- Cu3Si in Cmmm: r²SCAN (remark: doubtful) unit cell dimension b 6.791 Å, c lattice constant 2.706 Å
- hexagonal Pt3Rh in P-6m2, on the lattice of Pt3Au: HSEsol theoretical band gap 0.00 eV